Computed values

Compound, Symmetry, Theory, Correction by diffusion Monte Carlo to the cohesive energy [eV per atom]
Be6As3P, C2, "diffusion Monte Carlo on cohesion (with LDA's fixed nodes, against r²SCAN)", -0.29
aluminum thiophosphate, "P4̄2c, No. 112", "diffusion Monte Carlo on cohesion (with LDA's fixed nodes, against r²SCAN+rVV10)", -0.15
aluminum antimonide, -, "diffusion Monte Carlo on cohesion (with LDA's fixed nodes, against r²SCAN+rVV10)", -0.16
β-SbO2, C2/c, "diffusion Monte Carlo on cohesion (with LDA's fixed nodes, against r²SCAN+rVV10)", -0.09
α-potassium bifluoride, "I4/mcm, No. 140", "diffusion Monte Carlo on cohesion (with LDA's fixed nodes, against r²SCAN+rVV10)", -0.05
Ca7 O18 Sb2 Zr3, "P1, No. 1", "diffusion Monte Carlo on cohesion (with LDA's fixed nodes, against r²SCAN)", 0.05
F6 Rb2 S1, "Pc, No. 7", "diffusion Monte Carlo on cohesion (with LDA's fixed nodes, against r²SCAN)", -0.15
phosphorus sesquisulfide, "R3m, No. 160", "diffusion Monte Carlo on cohesion (with LDA's fixed nodes, against r²SCAN+rVV10)", -0.22
Br3 Sb1 Sr3, "Pm3̄m, No. 221", "diffusion Monte Carlo on cohesion (with LDA's fixed nodes, against r²SCAN+rVV10)", -0.18
Se, R-3, "diffusion Monte Carlo on cohesion (with LDA's fixed nodes, against r²SCAN+rVV10)", -0.23
Cl7 Mg1 Na1 S1, "R3, No. 146", "diffusion Monte Carlo on cohesion (with LDA's fixed nodes, against r²SCAN)", -0.03
S1 Se1 Zr1, "P3m1, No. 156", "diffusion Monte Carlo on cohesion (with LDA's fixed nodes, against r²SCAN+rVV10)", -0.07